compound & space group & observed & method & result \\
\hline
tetragonal TiGa2ZnN4 & P-42m & - & r²SCAN & density 5.50 g/cm³; energy above competing phases 50 meV/atom; cohesive energy 4.68 eV/atom \\
monoclinic PdAsSe & C2/c & PdAsSe (kalungaite, Pa-3): density = 7.59 g/cm³ (calculated from X-ray cell, natural mineral) & r2SCAN+rVV10 & density 6.77 g/cm³; energy above competing phases 53 meV/atom; cohesive energy 3.75 eV/atom \\
orthorhombic Mo2O6·H2O & Cmc21 & - & r2SCAN+rVV10 & density 3.89 g/cm³; energy above competing phases 31 meV/atom; cohesive energy 5.11 eV/atom \\
cubic GaPd2Si & Fm-3m & - & PBEsol & density 9.18 g/cm³; states at Fermi level 0.32 per eV per atom \\